Computed values

Crystal  Case  Functional  Remark  Result
amorphous Si₃N₄ with 4.3×10¹⁴ cm⁻² NH₂ and 4.3×10¹⁴ cm⁻² NH  reaction N-H* + MoO2Cl2 → N-MoO2Cl* + HCl at a full inhibitor layer of HCOOH (bound by HCOOH + NH2* → CHO2* + NH3; 4.3 per nm²), less one molecule per cell,, 1.16 nm² periodic slab, gas held at 10 Pa  transition-state theory on optB88-vdW//r²SCAN+rVV10  not checked against measurements; its edge-sharing tetrahedra may be unusually reactive; one patch of a glass that a learned potential made; the slab has a lower form; with estimated vibrations  activation energy for reaction out of the adsorbed state from the Arrhenius equation at 400 °C 1.17 eV; log10 of the rate constant from the adsorbed state in s⁻¹ at 400 °C 4.5; log10 of the reverse rate constant in s⁻¹ at 400 °C 7.0; Arrhenius activation energy for desorption of the gaseous product at 400 °C 0.46 eV; log10 of the rate coefficient for desorption of the gaseous product in s⁻¹ at 400 °C 11.2; base-10 logarithm of the reactive sticking coefficient, 400 °C -4.2
methylated amorphous SiO2 (a model of SiOCH), with 2.8 Si-CH3 and 1.4 OH per nm²  reaction O-H* + Hf(NMe2)4 → O-Hf(NMe2)3* + HNMe2 (Hf(NMe2)4 = tetrakis(dimethylamido)hafnium) at a full inhibitor layer of acetic acid (bound by AcOH + OH* → C2H3O2* + H2O; 0.7 per nm²), 1.45 nm² cell, gas at 10 Pa  transition-state theory on ωB97M-V//r²SCAN+rVV10  not checked against measurements; from a constrained structure, not a true saddle; one patch of a glass that a learned potential made; the slab may have a lower form; the top may be a constrained point on the way into the layer; with estimated vibrations  activation energy for reaction out of the adsorbed state from the Arrhenius equation at 250 °C 0.62 eV; log10 of the rate constant from the adsorbed state in s⁻¹ at 250 °C 3.9; log10 of the reverse rate constant in s⁻¹ at 250 °C -2.1; base-10 logarithm of the reactive sticking coefficient, 250 °C -7.7
bare (0001) face of ruthenium  reaction MoO2Cl2 → MoO2Cl2* (between the inhibitors) at a full inhibitor layer of bis(dimethylamino)dimethylsilane (bound by SiMe2(NMe2)2 → SiC6H17N2* + ½ H2; 1.9 per nm²), 1.57 nm² periodic slab, gas held at 10 Pa  transition-state theory on optB88-vdW//r²SCAN+rVV10  not checked against measurements; from a constrained structure, not a true saddle; the adsorbed precursor is ionized, so this holds only at about one per cell; the inhibitors move aside, over an unknown barrier; the top may be a constrained point on the way into the layer; with estimated vibrations  activation energy for reaction out of the adsorbed state from the Arrhenius equation at 400 °C 0.27 eV; log10 of the rate constant from the adsorbed state in s⁻¹ at 400 °C 10.1
bare (110) face of tungsten  reaction Hf(OiPr)4 → C12H27HfO4* + H* (by C-H scission; Hf(OiPr)4 = tetraisopropoxohafnium) at a full inhibitor layer of acetic acid (bound by AcOH → C2H3O2* + ½ H2; 7.4 per nm²), less one molecule per cell,, 1.48 nm² periodic slab, gas held at 10 Pa  transition-state theory on optB88-vdW//r²SCAN+rVV10  not checked against measurements; with estimated vibrations  activation energy for reaction out of the adsorbed state from the Arrhenius equation at 250 °C 2.47 eV; log10 of the rate constant from the adsorbed state in s⁻¹ at 250 °C -14.2; log10 of the reverse rate constant in s⁻¹ at 250 °C 10.8; base-10 logarithm of the reactive sticking coefficient, 250 °C -25.3